Q: What does PBEsol on HSE06 geometries give for the iron interstitial (Fe_i) in 4H-SiC (4H polytype, charge -1, spin 1/2, about C1 symmetry, nucleus: Si with 4 C at 1.88 to 2.00 Å and 1 Fe at 2.22 Å, 2.22 Å from the atom with the most spin)?
A: The atomic spin population (Voronoi partitioning) is 0.013 electrons.

Task: estimate the DD-PBE0 on HSE06 geometries result for a chromium substitutional on silicon (CrSi) in α-quartz SiO2 [P3_221] (charge +1, spin 1/2, about C2 symmetry, nucleus: Cr with 4 O at 1.67 to 1.68 Å, part of the defect and with the most spin).
Answer: atomic spin population (Voronoi partitioning) 1.008 electrons

Q: What does r2SCAN on HSE06 geometries give for the nitrogen interstitial (N_i) in diamond cubic Si (charge 0, spin 1/2, about Cs symmetry, nucleus: Si with 4 Si at 2.36 to 2.45 Å, 5.66 Å from the atom with the most spin)?
A: The atomic spin population (Voronoi partitioning) is 0.063 electrons.

Task: estimate the r2SCAN on HSE06 geometries result for substitutional chlorine (ClC) in C [Fd-3m] (charge +1, spin 1, about C2v symmetry, nucleus: C with 4 C at 1.52 to 1.55 Å, 2.26 Å from the atom with the most spin, mean of 2 alike).
Answer: atomic spin population (Voronoi partitioning) 0.023 electrons